Q: What does DFT (PBEsol) give for a (100) slab of beta-potassium borohydride (7.0 Å thick film)?
A: The electron affinity is 1.14 eV.